DFT results

BeO (wurtzite), Zn content 8.33% of cation sites, zero pressure, one Be44Zn4O48 SQS / HSE06 on r2SCAN+rVV10 geometries (remark: this method missed its lab check) / computed band gap (counting any defect levels) 7.80 eV
gas-phase protolysis MoO2(acac)2 + (CH3)3CNH2 → MoO2((CH3)3CNH)(acac) + Hacac, Hacac: acetylacetone (enol), acac: acetylacetonate / transition-state theory with Eckart tunneling on ωB97M-V//ωB97X-D3(BJ) (remark: this method missed its lab check on rates) / decadic logarithm of the reaction rate constant in cm³ per molecule per second at 100 °C in the high-pressure limit -18.7 / decadic logarithm of the reaction rate constant in cm³ per molecule per second at 200 °C in the high-pressure limit -18.2 / decadic logarithm of the reaction rate constant in cm³ per molecule per second at 300 °C in the high-pressure limit -17.9 / decadic logarithm of the reaction rate constant in cm³ per molecule per second at 400 °C in the high-pressure limit -17.6
Si2N2O [Cmc21], Cu on Si's site, net spin 4 μB at charge +1 and 3 μB at charge 0 / DD-r2SCAN (remark: such values missed their lab check) / PL FWHM (0 K, electron capture, initial charge +1) 0.63 eV
gas-phase reaction Mo(MeCp)(CO)(NO) + SiH3NHSiH3 → MoH(N(SiH3)2)(MeCp)(CO)(NO), second reactant: a molecular model of an imide bridge; surface modeled: silicon nitride / transition-state theory with Eckart tunneling on PBE0-D3(BJ)//ωB97X-D3(BJ) (remark: not checked against measurements; overstated, as the saddle lies below the reactants; the pair may be trapped as a complex) / decadic logarithm of the reaction rate constant in cm³ per molecule per second at 100 °C in the high-pressure limit -11.6 / decadic logarithm of the reaction rate constant in cm³ per molecule per second at 200 °C in the high-pressure limit -12.5 / decadic logarithm of the reaction rate constant in cm³ per molecule per second at 300 °C in the high-pressure limit -13.1 / decadic logarithm of the reaction rate constant in cm³ per molecule per second at 400 °C in the high-pressure limit -13.5
amorphous indium gallium zinc oxide with an atomic ratio of In:Ga:Zn = 2:1:2, In atom (bonded to 5 O at 2.04 to 2.12 Å), pristine, quenched model 6 / HSE06 on r2SCAN geometries (remark: such values missed their lab check, which had only other elements; a learned potential made the glass) / ¹¹⁵In nuclear quadrupole coupling constant (C_Q) 243 MHz
aqueous cleavage of the Si-O bond of Si(OH)2-O in the ring Si(OH)2O(SiH2O)2 (a cluster model of strained SiO2) by F⁻ with NH4⁺, 1 M pre-complexed etchant, +3 explicit H2O, associative route / LC-ωPBE-D3(BJ)/SMD//B3LYP-D4 (remark: this method missed its lab check; the change with temperature is unreliable) / log10 k (Eyring, per bond, k in s⁻¹, 80 °C, 1 M preassociated etchant) 3.2
interstitial H in amorphous In-Ga-Zn oxide (In:Ga:Zn = 2:1:3), mean over 4 sites with 1 In + 1 Ga + 1 Zn around the hydroxyl's O / HSE06 (remark: a learned potential made the glass; not checked against measurements) / lowest barrier for a single proton hop to another O in the +1 charge state 0.48 eV
zinc-blende SiC, Au_C defect, q = +1 / HSE06 (remark: rough, as its electronic state depends on the k-points; the force constants are rough) / Au–Si stretching force constant for the 3 nearest Si neighbors 10.4 eV/Å² / bond-stretching force constant k between Au and its 4th closest Si atom 11.7 eV/Å²